DFT results

With RPBE on r²SCAN geometries, we obtain for C-site Ru in WC (tungsten carbide) in P-6m2, #187 (remark: not checked against measurements) a solution energy of Ru relative to bulk Ru and diamond of 7.56 eV. With rev-vdW-DF2 on r²SCAN+rVV10 geometries, we obtain for one NH3 molecule in sp²-bonded amorphous BN (at the minimum-energy site of one simulation cell, centre 2.07 Å from the closest atom of the guest-free glass, closest contact N···B = 1.62 Å) (remark: not checked against measurements; the glass is a bond-switching model; for the intact gas, which may also react with the glass) an energy of solution from the gas phase (negative if energetically favourable) of -1.42 eV.